* Nb2Se9 [P-1, #2], hole self-trapping: r²SCAN+rVV10 trapping energy E_trap 0.09 eV, energy level above the valence band maximum 0.33 eV, lattice distortion energy 0.24 eV
* α-vanadia, self-trapped electron polaron: r²SCAN+rVV10 trapping energy E_trap 0.14 eV, level position below the CBM 0.48 eV, lattice distortion energy 0.34 eV